Computed values

crystal & space group & case & method & E(ε) − E(0) [meV per atom] & mean in-plane stress (negative in compression) [GPa] \\
\hline
γ-CsPbI3 & Pnma & -0.75% biaxial strain in the (001) plane & PBEsol & 0.611 & -0.190 \\